formula  symmetry  system  method  remark  result
non-crystalline Ta$_2$O$_5$ carrying 4.7 OH per nm² of surface  -  C atom (in C6H18N3Ta; bonded to 3 H and N; one of 6 alike) of the adsorbed product of the step O-H* + O-Ta(NMe2)4* → (O)2Ta(NMe2)3* + HNMe2 (earlier: Ta(NMe2)5 binds at O-H and loses NMe2 as HNMe2), surface coverage 0.79 nm⁻²  HSE06 ΔSCF on r²SCAN+rVV10 geometries  its lab check passed, but had no case like this; one small patch, and a learned potential made the glass; the surface is metastable, as it has a lower form; the product may have lower forms  C 1s core ionization energy (relative to the vacuum level of the surface with no adsorbate, calibrated using one experimental peak) 290.67 eV
dissociation of adsorbed WOF into adsorbed WF and O on F-covered, Si-terminated tetragonal WSi$_2$(112) (9.6 F nm⁻²)  -  1.24 nm² of surface per periodic cell  optB88-vdW//rev-vdW-DF2  this method puts whole depositions too far uphill; the surface itself rearranges; the layer rearranges into a higher form than its reference, and a lower one may exist; may include a further rebuilding of the surface  surface reaction energy ΔE, each adsorbate in its own cell 0.23 eV
amorphous In-Zn oxide (In:Zn = 1:3)  -  In atom (bonded to 5 O at 2.06 to 2.24 Å), defect-free, quenched sample 6  LAK on r²SCAN geometries  such values missed their lab check, which had only other elements; a learned potential made the glass  indium-115 quadrupolar coupling C_Q -219 MHz
a-GaZnO (Ga:Zn = 1:2)  -  O atom (neighbours Ga at 1.86 Å (which has 5 O), Zn at 1.95 Å (4 O), Zn at 1.97 Å (4 O), Zn at 2.05 Å (4 O)), melt-quench model no. 6, without defects, 1 eV smearing, energy calibration from the experimental ZnO peak position  r²SCAN with a full core hole  not checked against measurements; a learned potential made the glass  O K-edge absorption intensity at the top of peak 1 of 2 (as a cross section) 1.80 Mb; O K-edge XANES peak height (absolute cross section, 2nd of 2 peaks) 0.57 Mb
AlN(0001) slab with three F adatoms per four first-layer Al atoms  -  C atom (bonded to H and 2 C) of intact adsorbed acetylacetone (enol), surface coverage 1.00 nm⁻²  HSE06 ΔSCF on r²SCAN+rVV10 geometries  not checked against measurements; the slab has an unscreened polarization field; a bond of the surface opens  BE(C 1s) − BE(C 1s of C bonded to H and 2 C in Hacac gas) 0.77 eV
orthorhombic HfO$_2$  No. 29  C-for-O substitution, at the O site with 4 Hf neighbors (average distance 2.18 Å), spin moment 1 μB in the +5 charge state and 0 μB in the +4 charge state  HISS  it has rearranged away from the named sites; one charge is never the lowest (negative U); an unsure charge correction; a lower structure may be missing; such values missed their lab check  vertical emission energy for radiative capture of an electron by the defect in charge state +5 3.01 eV; vertical absorption energy for exciting an electron from the defect at charge +4 to the conduction band 6.51 eV; classical (Franck-Condon) emission energy for radiative hole capture at charge +4 0.46 eV; vertical photoionisation energy for hole release from charge state +5 3.96 eV
thermal ALD of Pt on Pt(111) from Pt(MeCp)(CH3)3, then chd  -  doses: 10 Pa for 2 s then 100 Pa for 10 s, with 5 s purges, chd: 1,3-cyclohexadiene  a mean-field microkinetic model on r²SCAN+rVV10//rev-vdW-DF2 (worse than guessing on published processes)  this model missed its lab check; the model has no sink for the precursor's carbon, so any that stays limits growth; no growth of Pt, with solid C favoured; that may be false, as this functional puts deposition too far uphill  net growth per cycle (GPC) of Pt at 100 °C 0.00 atoms/nm²; net growth per cycle (GPC) of Pt at 200 °C 0.00 atoms/nm²; net growth per cycle (GPC) of Pt at 300 °C 0.00 atoms/nm²; net growth per cycle (GPC) of Pt at 400 °C 0.00 atoms/nm²
gas-phase ligand-exchange reaction Cu(acac)2 + SiH$_2$I$_2$ → Cu(acac)I + SiH$_2$IOC(CH$_3$)(CHC(CH$_3$)(O))  -  acac: acetylacetonate  ωB97M-V//ωB97X-D3(BJ)  -  Eckart tunneling coefficient of the highest-lying transition state at 100 °C 1; Eckart tunneling coefficient of the highest-lying transition state at 200 °C 1; Eckart tunneling coefficient of the highest-lying transition state at 300 °C 1; Eckart tunneling coefficient of the highest-lying transition state at 400 °C 1
the reaction CH2CH* → C2H2* + H* on Rh(100)  -  -  harmonic transition-state theory on rev-vdW-DF2  this method missed its lab check on barriers  log10 k$_{fwd}$ (s⁻¹) at 200 °C 12.7; log10 k$_{fwd}$ (s⁻¹) at 300 °C 12.8; log10 k$_{fwd}$ (s⁻¹) at 400 °C 12.9; 300 °C reverse rate constant per site at unit coverages, log10(k/s⁻¹) 6.6
cubic perovskite SrTiO$_3$  -  interstitial Li atom, μ$_i$ = μ$_i$(pure element) for every species  HSE06  a lower state may be missing; not checked against measurements  E$_{form}$ (E$_F$ at midgap) -0.76 eV; lowest-formation-energy charge state at midgap 1 e; formation energy at the VBM for charge state +1 -2.42 eV
InGaZnO4 (R3m) with Lu on 11.1% of the Zn sites (1.4×10²¹ cm⁻³)  -  crystal with Ga and Zn in separate layers, periodic array of neutral dopants, at the undoped r2SCAN lattice, no spin-orbit coupling  r2SCAN  the same calculation in HSE06 missed its lab check  E$_F$ − E$_V$ 3.233 eV; blue shift of the absorption edge 1.497 eV; optical m* for n-type carriers 0.468 m_e; unscreened plasma frequency 2.00 eV
single Ni adatom at an A step (with a square microfacet) of Os(0001)  -  -  transition-state theory on RPBE with r²SCAN+rVV10's prefactor  the same calculation in r2SCAN+rVV10 missed its lab check on barriers  hopping rate per path for step descent at 25 °C 92000 s⁻¹; hopping rate per path for step descent at 100 °C 3.1e+06 s⁻¹; hopping rate per path for step descent at 250 °C 1.7e+08 s⁻¹; hopping rate per path for step descent at 400 °C 1.6e+09 s⁻¹
amorphous AlOF  -  ligand transfer F* + Zn(C2H5)2 → C2H5* + ZnF(C2H5), which hands C2H5 to a top Al atom (originally bonded to 4 F and 2 O), simulation cell with a 1.39 nm² cross-section parallel to the surface  ωB97M-V//r²SCAN+rVV10  not checked against measurements; one site of one small amorphous model; the starting site has a lower form  lowest bound-state energy found, referenced to the separated reactants -1.42 eV
Mn5 adsorbed on clean wurtzite ZnO(10$\bar{1}$0)  -  most stable cluster geometry obtained, surface reaction not included  PBEsol  the same calculation in r2SCAN+rVV10 missed its lab check; the intact adatom is only metastable; the flat form isn't level  binding energy per atom relative to isolated adatoms (positive = bound) 0.30 eV
3C-SiC  -  Ag-for-Si substitution, 3C polytype, charge +1, spin 1, about C3v symmetry, nucleus: C with 4 Si at 1.89 Å, 2.92 Å from the atom with the most spin, mean of 3 alike  HSE06  -  smallest-magnitude principal value of the ¹³C hyperfine tensor 2.85 MHz; A(¹³C) principal value (second largest in magnitude) 2.90 MHz; ¹³C hyperfine tensor eigenvalue with the largest absolute value 8.14 MHz; core-polarization contribution to the ¹³C isotropic hyperfine coupling constant -1.76 MHz
GaP  -  Mo-for-Ga substitution, N↑ − N↓ equivalent to 2 μB at q = +1 and 1 μB at q = 0  HSE06  -  (1+/0) charge transition level above the VBM 0.93 eV; (1+/0) charge transition level below the CBM 1.33 eV
cleavage of the Ge–Si bond by aqueous F⁻ in the GeH$_2$(SiH$_3$)-SiH$_3$ cluster model of SiGe  -  no extra explicit H2O, [etchant] = 1 M, direct route, no adduct  ωB97M-V/SMD//B3LYP-D4  this method missed its lab check; no saddle was found, so a constrained structure stands in for it; with so few waters the separated reactants lie too high, so the etchant seems too reactive  free-energy barrier from the separated reactants for Ge–F bond formation and Ge–Si bond cleavage at 25 °C 94.7 kJ/mol
amorphous SiO$_2$ (OSiMe3: 2.1 nm⁻², OH: 2.1 nm⁻²)  -  surface C atom (bonded to 3 H, and to C of the adsorbate; 1.0 Å below the adsorbate-free surface's top heavy atom) beside reacted tBuCOOH (turned into C6H13O2 (with CH3 from the slab, on Si)), surface coverage 0.69 nm⁻²  r²SCAN+rVV10  one small patch, and a learned potential made the glass; the surface is metastable, as it has a lower form; other products may be lower  bonded C–H distance 1.09 Å; length of the C–C bond to the adsorbate 1.52 Å
reaction Mo((CH3)3CNH2)((CH3)3CN)(NH)* → Mo((CH3)3CN)(NH)* + (CH3)3CNH2* on Mo/N-terminated β-Mo2N(001)  -  -  harmonic transition-state theory on optB88-vdW//rev-vdW-DF2  the same calculation in rev-vdW-DF2 missed its lab check on barriers; the program warned about an electronic state  300 °C reverse rate constant per site at unit coverages, log10(k/s⁻¹) 4.5
amorphous In-Ga oxide (In:Ga = 1:1)  -  O atom (bonded to 2 In and 1 Ga; 3.36 Å from the defect) at an O vacancy holding two H (charge +2; as one H on metal and a hydroxyl; the missing O was bonded to 3 Ga; nearest metals Ga at 1.9 Å, Ga at 2.0 Å, Ga at 2.4 Å, In at 3.3 Å and Ga at 3.3 Å)  LAK on r²SCAN geometries  such values missed their lab check; a learned potential made the glass  NQCC C_Q for ¹⁷O 5.19 MHz
wurtzite GaN  P63mc  Mn on Ga's site next to interstitial H, charge +1, spin 2, about Cs symmetry, nucleus: N with 4 Ga at 1.98 to 2.02 Å and 1 Mn at 2.43 Å, 2.43 Å from the atom with the most spin  DD-PBE0 on HSE06 geometries  -  isotropic hyperfine parameter A$_{iso}$ of ¹⁴N 6.72 MHz; dipolar hyperfine coupling T of ¹⁴N (A∥ = A$_{iso}$ + 2T) 0.91 MHz; C$_Q$(¹⁴N) 0.39 MHz; spin-up minus spin-down electron count in the atom's Voronoi cell 0.071 electrons
the reaction N2O* → NO* + N* on Ru(0001) precovered with 2.9 PF3 per nm²  -  1.02 nm² cell  RPBE//rev-vdW-DF2  the top lies below the separated reactants or products  intrinsic activation energy of the surface step, from the adsorbed reactant -0.02 eV; reverse reaction barrier with respect to separately adsorbed products 2.25 eV; apparent activation barrier, referenced to the gas-phase reactant 0.08 eV; ΔE$_{TS}$ relative to the clean surface (gas-phase reference for both) 0.23 eV
outward migration of atomic nitrogen at the silicon-terminated (111) surface of NiSi$_2$  -  θ_N = 5.9 nm⁻² (3 atoms/cell), least-bound atom, IS: lowest minimum at depth 2.58–5.16 Å, FS: lowest subsurface minimum at depth ≤ 2.58 Å, rest of the adlayer still adsorbed  r²SCAN+rVV10 on rescaled rev-vdW-DF2 geometries  not checked against measurements; the layer reconstructs the surface, and other reconstructions may be lower; a whole plane shifted sideways, so it may depend on the slab's size; not the effective barrier, as the route passes a lower minimum that would trap the atom  E$_{TS}$ − E$_{IS}$ without zero-point energy 0.46 eV
gaseous NbPhCl4  -  name: tetrachloro(phenyl)niobium  r²SCAN-D4//ωB97X-D3(BJ)  not checked against measurements  vertical ionization energy 8.99 eV; adiabatic ionization energy 8.45 eV; EA_vert 2.28 eV; adiabatic electron affinity (AEA) 2.66 eV; E(neutral) − E(anion) at the anion's equilibrium geometry 2.80 eV
inelastic electron scattering off gas-phase AlBr$_3$(tetrahydrofuran) yielding the ion pair AlBr$_2$(tetrahydrofuran)⁺ + Br⁻  -  thf: tetrahydrofuran  CCSD(T)//ωB97X-D3(BJ)  not checked against measurements  0 K thermochemical threshold energy 6.91 eV
zinc-blende ZnS  -  S-site vacancy, N↑ − N↓ equivalent to 1 μB at q = -1 and 0 μB at q = -2  HISS  this method missed its lab check  (1-/2-) charge transition level above the VBM 3.47 eV; (1-/2-) charge transition level below the CBM 0.45 eV
surface reaction (CH$_3$)$_3$CNH$_2$* → CH$_3$C(CH$_2$)(CH$_3$)NH$_2$* + H* on the (111) face of iridium at an initial methylcyclopentadienyl (MeCp) coverage of 1.9 nm⁻²  -  1.61 nm² of surface per periodic cell  RPBE//rev-vdW-DF2  any barrier to entering the layer is left out  apparent activation barrier, referenced to the gas-phase reactant 1.32 eV
amorphous Ga$_2$O$_3$  -  O atom (neighbours Ga at 1.81 Å (which has 4 O), Ga at 1.86 Å (5 O), Ga at 2.08 Å (4 O); 2.18 Å from the defect) at an O vacancy (charge 0; the missing O was bonded to 3 Ga; nearest metals Ga at 1.4 Å, Ga at 1.7 Å, Ga at 2.3 Å, Ga at 3.0 Å and Ga at 3.6 Å)  HSE06 ΔSCF on r²SCAN geometries  not checked against measurements; a learned potential made the glass  O 1s XPS binding energy shift vs. the mean over O atoms in the defect-free film -0.33 eV
clean ($\bar{1}$11) face of ZrO$_2$ in the monoclinic phase  -  surface Zr atom (bonded to 6 O, and to C of the adsorbate; 1.4 Å below the adsorbate-free surface's top heavy atom) beside intact adsorbed GaMe3, surface coverage 0.75 nm⁻²  HSE06 ΔSCF on r²SCAN+rVV10 geometries  its lab check passed, but had no case like this; its calibration, in a metal, may not carry over; less sure for a transition metal in a compound  Zr 3d5/2 core ionization energy (relative to the vacuum level of the surface with no adsorbate, calibrated using one experimental peak) 186.98 eV
elementary step SiH$_3$N(CH$_3$)$_2$* → SiH$_2$N(CH$_3$)$_2$* + H* on the Si termination of TaSi$_2$(10$\bar{1}$2) at 15.7 nm⁻² F precoverage  -  1.53 nm² of surface per periodic cell  harmonic transition-state theory on r²SCAN+rVV10//rev-vdW-DF2  the same calculation in rev-vdW-DF2 missed its lab check on clean surfaces' barriers; the surface itself rearranges; the layer rearranges into a lower form than its reference; it may split as it lands; the layer has a lower arrangement that the search missed; the barrier may be too high, as the path starts above the reactants' lowest state; counts from the reactant's rearranged layer; the top may be too high, as its layer is in a higher form than the reactant's; the search may have missed a lower arrangement of the layer; may include a further rebuilding of the surface; may be too fast, as any rise to the separated fragments isn't counted  log10 k$_{fwd}$ (s⁻¹) at 200 °C 4.1; log10 k$_{fwd}$ (s⁻¹) at 300 °C 5.6; log10 k$_{fwd}$ (s⁻¹) at 400 °C 6.6
triclinic ordered GeSe$_{0.25}$S$_{0.75}$  No. 2  Pd-for-Ge substitution, ordered alloy, Wyckoff position 2i with 2 S and 1 Se neighbors at an average distance of 2.48 Å  HSE06  -  highest stable charge q 0.00 e; lowest stable defect charge state -2 e
an extra Ni atom in amorphous SiBCN with 8% H  -  charge +2, Fermi level at mid-gap, mean over cells' lowest sites  r²SCAN+rVV10 on r²SCAN geometries  not checked against measurements; the glass is a bond-switching model; the guest binds to a flaw of the glass in some cells; an electronic state is unsure; the glass settled further in some cells  solution energy referenced to bulk Ni 1.05 eV; E$_{sol}$ (ref. free Ni atom) -3.79 eV